Compound; Space group; System; Theory; Remark; Result
Al3InN4; Pm; +2% biaxial (010) strain at constant perpendicular cell length; HSE06; -; computed band gap Eg 3.04 eV
In4TeN3; Pm-3m; -; PET-OMAD-S (machine-learned potential); doubtful: the cell and its end members may not have kept one structure; ΔH_mix relative to InTe (Fm-3m) and InN (Fm-3m) 793.3 meV atom⁻¹
Ga3AuSc2; P3m1; -; PBEsol; without LO-TO splitting; highest phonon wavenumber at q = 0 (without LO–TO splitting) 248 cm-1
SnPdMg5; P4/mmm; -; r2SCAN-L; -; volume per atom 20.9 Å3/atom